Q: What does harmonic transition-state theory on optB88-vdW//rev-vdW-DF2 give for H-H bond scission in adsorbed H₂ to give 2 H* on Ir(111) precovered by 13.6 F nm⁻² (1.03 nm² surface supercell) (remark: the same calculation in rev-vdW-DF2 missed its lab check on clean surfaces' barriers)?
A: The log10 k_fwd (s⁻¹) at 200 °C is 9.8, the log10 k_fwd (s⁻¹) at 300 °C is 10.3, the log10 k_fwd (s⁻¹) at 400 °C is 10.7, the log10 of the reverse rate coefficient in s⁻¹ per surface site at 300 °C, for unit coverages of the reacting species is 10.1 and the log10 of the probability of reaction per impinging gas molecule at 300 °C, provided the layer does not block it is 0.0.